First-principles data

[r²SCAN with half a core hole] a-InGaZnO4, O atom (neighbours Ga at 1.82 Å (which has 4 O), Zn at 1.89 Å (3 O), In at 2.17 Å (6 O)), melt-quench model no. 3, without defects, 1 eV smearing, energy calibration from the experimental ZnO peak position (remark: such values missed their lab check; a learned potential made the glass): rising-edge energy at 0.25 Mb in the O K-edge absorption spectrum = 532.30 eV, O K-edge XAS centroid (528–548 eV) = 538.90 eV, O K-edge NEXAFS peak position (1st of 3) = 534.8 eV, absorption peak position E_peak at the O K edge (peak 2 of 3) = 538.0 eV, hν at O K-edge XAS peak 3 of 3 = 544.4 eV